Calculated properties

[DFT-r2SCAN] PbMg2O4 (Pbam): density = 6.63 g/cm³, energy above competing phases = 126 meV/atom, cohesive energy = 4.52 eV/atom